Simulation summary

r2SCAN+rVV10 run on AlLa₂O₆Y (R3̄) (remark: doubtful: it includes the strain energy of another functional's geometry) finished: E_f = -3.75 eV/atom
TASK run on AgHfS₄Sc (Imma) finished: electron band mass = 0.37 m₀
r2SCAN run on hexagonal Ni₃Sn, -0.8% (0001) biaxial strain finished: softest optical mode frequency at q = 0 (negative if unstable) = 106.2 1/cm
r2SCAN run on Pd₂V (Immm), under uniaxial strain of -0.8% in the [001] direction (remark: without LO-TO splitting) finished: top zone-centre optical mode = 226 1/cm
PET-OMAD-S (machine-learned potential) run on Ga₄InSb₅ (R3m), at 6 GPa finished: softest optical mode frequency at q = 0 (negative if unstable) = 17.51 1/cm
MS-B86bl run on GaHfZnZr (I4̄m2) finished: E_f = -0.40 eV/atom
LC-ωPBE run on AgHg₂InSe₄ (I4̄2m) finished: atomic volume = 27.4 A^3/atom
DD-RSH-CAM run on Bi₂O₂Se (I4/mmm), under uniaxial strain of -0.5% in the [100] direction finished: computed electronic band gap = 1.08 eV
PBEsol run on PdPtRuV (Pmmm), same cell size and shape as TaRuPtPd (remark: without LO-TO splitting) finished: top zone-centre optical mode = 197 1/cm
r2SCAN run on Hg₃Mg₂STe₄ (R3m) (remark: without LO-TO splitting) finished: top zone-centre optical mode = 267 1/cm
PBEsol run on AlCa₃N₃ (P4/mmm), under uniaxial strain of +2% in the [001] direction finished: atomic volume = 15.9 A^3/atom
PBEsol run on F₆KNaTi (P312), +2% (101̄0) biaxial strain finished: ε(0) = 6.0
HSE06+BSE run on GaInLi₂O₄ (I4̄) finished: refractive index n at 589 nm with electron-hole interaction = 1.980
PBEsol run on MgMn₆Se₅Te₂ (R3m) (remark: not the ground state) finished: E_f = -0.20 eV/atom
vdW-DF3-opt2 run on GeOSn (P3m1) finished: atomic volume = 18.0 A^3/atom
SevenNet-0+D3(BJ) (machine-learned potential) run on CaHfO₅Si (C2/c) finished: atomic volume = 12.7 A^3/atom